Simulation summary

Crystal	Space group	System	Theory	Result
BiSbSe2Te	R-3m	sheet, 3 layers	HSE06@PBE	IP 5.36 eV
Al5P3As2	R3m	(11-20) surface, 7.9 Å film	HSE	electron affinity 4.12 eV
Pb$_3$Cd$_2$S$_3$Te$_2$	Cm	-	GGA-PBEsol	calculated largest E$_g$ near the Fermi energy 0.461 eV; calculated HOMO-LUMO energy gap ΔE$_{HL}$ 0.461 eV
Cr$_5$Te$_5$S$_3$	Cm	-	GGA-PBE	density of states N(E) averaged over approximately E$_F$ ± 0.4 eV 0.364 states/eV per atom; spin polarization near E$_F$ 67.19 %; largest local magnetic moment (spin contribution) 2.960 μB